Computed values

Crystal, Symmetry, System, Functional, Lowest zone-center optical phonon frequency (negative if imaginary) [1/cm]
hcp Sc, P63/mmc, at 4.5 GPa, PET-OMat-S (machine-learned potential), 130.9
CsCl-type TiRu, -, +3% uniaxial strain along [001], PBEsol, 217.6
NaCl-type cadmium(II) sulfide, -, +1.5% biaxial strain in the (001) plane, MACE-MPA-0 (machine-learned potential), 85.95
In2PAs, P-4m2, -, PET-OMat-S (machine-learned potential), 59.17
zinc-blende mercuric selenide, -, +2.4% biaxial strain in the (111) plane, LDA, 126.6
LaMnFe, Imma, -, MACE-MPA-0 (machine-learned potential), 58.62
trigonal LiCuClBr, No. 156, -, PET-MAD-S 1.6 (machine-learned potential), 40.92
orthorhombic NbTiSi₄, No. 22, -, PET-OMat-S (machine-learned potential), 193.5